Simulation summary

Formula  Space group  Method  K_0 [GPa]
MgHfO₃ (magnesium hafnate)  R3̄  MACE-MPA-0 (machine-learned potential)  143
AgRuGa  Pmmm  SOGGA  136
Sr₂TeH₂  I4/mmm  DFT (PBEsol)  39
ZrNbTi₂Si₄  Pm  PET-OMAD-S (machine-learned potential)  149
ordered In₀.₈Al₀.₂P  I4̄m2  DFT (PBEsol)  71
ZrTiPt₂Si₂  P4̄m2  DFT (PBEsol)  173
WMoRu₃Ag₃  Amm2  PET-OMAD-S (machine-learned potential)  198
BaEu4Na  P4/mmm  PET-OMat-S (machine-learned potential)  12
SrPt₂Ga₃  P6/mmm  r2SCAN meta-GGA  106
Ir₃Si  I4/mcm  PET-OMAD-S (machine-learned potential)  305
Cs₂LiIrBr₆  P3̄m1  DFT (PBEsol)  11
RbScTeSe  P1  DFT (PBEsol)  36
ordered Hg₀.₈Mg₀.₂S  R3m  PET-MAD-S 1.6 (machine-learned potential)  55
SrCdF₄  I4₁/a  r2SCAN meta-GGA  61
Cu₂ZnI₄  I4̄2m  DFT (PBEsol)  24
CSi₄  C2/m  PET-OMAD-S (machine-learned potential)  117